Computed values

optB88-vdW//rev-vdW-DF2 run on reaction Al(C2H5)2(dmap)* → Al(C2H5)(dmap)* + C2H5* on Al/Cu-terminated θ-CuAl2(101), dmap: 1-dimethylamino-2-propoxide (remark: this method puts whole depositions too far uphill) finished: reaction energy with each species adsorbed separately = -0.34 eV
RPBE//rev-vdW-DF2 run on CCHC* → CHC* + C* on C/Rh(111) (C precoverage = 4.0 nm⁻²), surface cell area 1.01 nm² (remark: not checked against measurements; the layer rearranges into a higher form than its reference, and a lower one may exist) finished: reaction energy with each species adsorbed separately = 0.65 eV
r²SCAN+rVV10//rev-vdW-DF2 run on the reaction Al(CH3)ClI* → AlClI* + CH3* on Al-terminated D023-ZrAl3(110) (remark: this method puts whole depositions too far uphill) finished: reaction energy with each species adsorbed separately = 0.26 eV
RPBE//rev-vdW-DF2 run on the reaction SiClCH3* → CH3* + SiCl* on Si/Ti-terminated Ti5Si3(0001) (remark: not checked against measurements; the program warned about an electronic state) finished: reaction energy with each species adsorbed separately = 0.03 eV
HSE06-D3(BJ)//r²SCAN+rVV10 run on InF₃(011̄2) slab, ligand transfer F* + TiCl4 → Cl* + TiFCl3, which hands Cl to a top In atom (originally bonded to 6 F; already with 2 Cl in place of as many F), 1.17 nm² surface cell (remark: not checked against measurements; the ligand ends on another atom) finished: reaction energy from the separated reactants to the separated products = -0.26 eV
rev-vdW-DF2 on r²SCAN+rVV10 geometries run on hydrogenated a-SiCN containing 21 atom % H (Si₄₆N₃₂C₂₆H₂₈ supercell), reaction Si-C + HCl → Si-Cl + H-C of one molecule with one Si-C bond, at one bond of length 1.94 Å chosen for a low saddle-point energy, nearest neighbours 2 N and 2 C for the attacked Si and 4 Si for the leaving C (at 85°, 91° and 134° relative to the bond) (remark: the same calculation in r2SCAN+rVV10 missed its lab check on reaction energies; the glass is a bond-switching model; this glass's gap and easiest reactions may be those of defects) finished: reaction energy relative to the gas-phase molecule and the pristine glass (negative = exothermic) = -0.02 eV
PBE0-D3(BJ) on r²SCAN+rVV10 geometries run on reduced-density amorphous SiO₂, reaction Si-O + NH3 → Si-NH2 + H-O of one molecule with one Si-O bond, for one representative 1.63 Å Si–O bond, attacked Si coordinated by 4 O, leaving O by 2 Si, Si–O–Si angle 136° (remark: the same calculation in r2SCAN+rVV10 missed its lab check on reaction energies; the glass is a bond-switching model) finished: reaction energy relative to the gas-phase molecule and the pristine glass (negative = exothermic) = 0.85 eV
rev-vdW-DF2//r²SCAN+rVV10 run on Cl-covered Si(111), reaction BH3(g) + Cl* → BH2* + HCl(g) (exchange with a surface group; the two bonds swap partners) at a surface Si atom, 1.15 nm² cell (remark: not checked against measurements) finished: reaction energy from separated reactants to separated products = 0.62 eV
rev-vdW-DF2 on r²SCAN+rVV10 geometries run on a-La₂Si₂O₇, reaction La-O + CH3OH → La-OCH3 + H-O of one molecule with one La-O bond, averaged over 3 representative bonds (remark: the same calculation in r2SCAN+rVV10 missed its lab check on reaction energies; a learned potential made the glass; the search is unsure in glasses with a metal) finished: reaction energy relative to the gas-phase molecule and the pristine glass (negative = exothermic) = 1.26 eV
RPBE//rev-vdW-DF2 run on decomposition of surface-bound CHNH₂ to surface-bound NH₂ and CH on aluminum-terminated Ni₂Al₃(101̄1) (remark: not checked against measurements) finished: reaction energy with each species adsorbed separately = -2.01 eV
rev-vdW-DF2//r²SCAN+rVV10 run on uncovered Ir(111) surface, reaction F* + SiMe3* → SiMe3F (ligand's removal by a reducing agent's fragment; following SiMe3F → SiMe3* + F*; the grafted Si is bonded to one Ir of the surface), 1.02 nm² surface cell (remark: not checked against measurements; other bonds change too) finished: energy change of reaction, final state = separated products = -0.31 eV, reaction energy to the adsorbed products, before desorption = -0.55 eV, desorption energy E_des (gaseous product) = 0.24 eV
RPBE//rev-vdW-DF2 run on AlH(CH₃)Cl* → Al(CH₃)Cl* + H* on the Al-terminated NiAl(100) surface (remark: this method puts whole depositions too far uphill) finished: reaction energy with each species adsorbed separately = -0.05 eV
RPBE//rev-vdW-DF2 run on reaction TiI₄* + SiCl₃* → TiI₃* + SiCl₃I* on Si/Ti-terminated C54-TiSi₂(131) (axes a < b < c) (remark: this method puts whole depositions too far uphill; an adsorbate has partly split) finished: reaction energy with each species adsorbed separately = 0.51 eV
rev-vdW-DF2 run on elementary step CH₃CH₂CH₂CH₂* → CH₃CH₂CH₂CH* + H* on the Si-terminated ZrSi₂(021) surface, axes c < a < b (remark: not checked against measurements) finished: reaction energy with each species adsorbed separately = 0.35 eV
rev-vdW-DF2 run on reaction SiH4* + F* → SiH3* + HF* on Si-terminated IrSi(011) (axes b < a < c) precovered with 5.1 F per nm², surface cell area 1.57 nm² (remark: not checked against measurements; an adsorbed state may be short-lived; it may split as it lands; the surface itself rearranges; the layer rearranges into a higher form than its reference, and a lower one may exist) finished: reaction energy with each species adsorbed separately = -1.23 eV
PBE0-D3(BJ) on r²SCAN+rVV10 geometries run on fluorosilicate glass (SiOF) with 7% F (modelled as Si36F8O68), reaction Si-O + HBr → Si-Br + H-O of one molecule with one Si-O bond, at one 1.59 Å bond picked as typical, with the attacked Si bonded to 1 F and 3 O, and the leaving O to 2 Si at an angle of 153° to the bond (remark: the same calculation in r2SCAN+rVV10 missed its lab check on reaction energies; the glass is a bond-switching model; the attacked bond doesn't fully break) finished: reaction energy relative to the gas-phase molecule and the pristine glass (negative = exothermic) = 1.18 eV
RPBE//rev-vdW-DF2 run on CH₃NC* → CH₂NC* + H* on Al/Ru-terminated RuAl(110) (remark: not checked against measurements) finished: reaction energy with each species adsorbed separately = 0.29 eV
rev-vdW-DF2//r²SCAN+rVV10 run on a-Si₃N₄ surface model with 4.3 NH₂ sites and 4.3 NH sites per nm², etch step (*N)2(*NH)SiF + HF(g) + NH3(g) → (*N)2SiF2 + *NH2 + NH3(g) (HF breaking the Si-N back bond (to *NH), with NH3 as the proton's relay), cleavage of the 1.70 Å bond of the Si initially coordinated by F at 1.61 Å and N at 1.70, 1.78 and 1.82 Å, cell area 1.16 nm² (remark: not checked against measurements; its edge-sharing tetrahedra may be unusually reactive; one patch of a glass that a learned potential made; one site of one small amorphous model; other bonds change too; the surface is metastable, as it has a lower form) finished: reaction energy from separated reactants to separated products = 1.20 eV, E(adsorbed products) − E(separated reactants) = 1.08 eV, desorption energy E_des of the volatile product = 0.12 eV
r²SCAN+rVV10//rev-vdW-DF2 run on the reaction Ti(cyclo[CCHCHCHCH])* → Ti* + cyclo[CCHCHCHCH]* on N/Ti-terminated TiN(100) (remark: this method puts whole depositions too far uphill) finished: reaction energy with each species adsorbed separately = 2.75 eV
rev-vdW-DF2 run on dissociation of SiHI₂* into SiI₂* and H* on the Si-terminated Mo₃Si(110) surface precovered with 11.8 Si atoms/nm², surface cell area 1.35 nm² (remark: not checked against measurements; the surface itself rearranges; an adsorbed state may be short-lived) finished: reaction energy with each species adsorbed separately = -0.28 eV
r²SCAN+rVV10 run on otherwise clean Si(001)-(2×1) with a Ge top layer, reaction SiHCl* → SiH* + Cl* (decomposition of an adsorbed fragment; the group's Cl moves to a surface Ge atom that is three or more bonds from its site) bridging neighbouring atoms of two dimers in one row (Ge and Ge), 2.36 nm² surface cell (remark: not checked against measurements; the reference surface relaxed to a lower form) finished: reaction energy (ΔE_rxn) = 0.25 eV
RPBE//rev-vdW-DF2 run on the reaction N2H4* → 2 NH2* on Ru(0001) precovered with 2.9 PF3 per nm², 1.02 nm² cell (remark: not checked against measurements) finished: reaction energy with each species adsorbed separately = -1.45 eV
RPBE//r²SCAN+rVV10 run on bare RuO2(110), etch step *OH + *OH → *O + H2O(g) (H2O forming from OH and a neighbouring OH; once the site has reacted with 2 HBr), 1.18 nm² cell (remark: not checked against measurements; its electronic state is in doubt; other bonds change too; r2SCAN+rVV10's magnetism here may be an artefact; the initial surface may have a lower form) finished: energy change of the step to separated products, at the best site found = 1.05 eV
PBE0-D3(BJ) on r²SCAN+rVV10 geometries run on a-Ta₃N₅, reaction Ta-N + CH3OH → Ta-OCH3 + H-N of one molecule with one Ta-N bond, single 2.11 Å bond chosen for low ETS, 6 N around the attacked Ta and 4 Ta around the leaving N, whose other bonds make 95°, 119° and 148° with this one (remark: the same calculation in r2SCAN+rVV10 missed its lab check on reaction energies; a learned potential made the glass; other bonds change too; the search is unsure in glasses with a metal; the attacked bond doesn't fully break) finished: reaction energy relative to the gas-phase molecule and the pristine glass (negative = exothermic) = 0.10 eV